DFT results

According to DFT (r2SCAN), nitrogen solute at the Σ7 CSL symmetric tilt boundary (321)[-111] in fcc iridium (energetically preferred interstitial position, 0.83 nm² of boundary area per solute atom) (remark: this method missed its lab check) has a solute trapping energy relative to an interstitial site in bulk Ir, negative if trapped of -1.08 eV.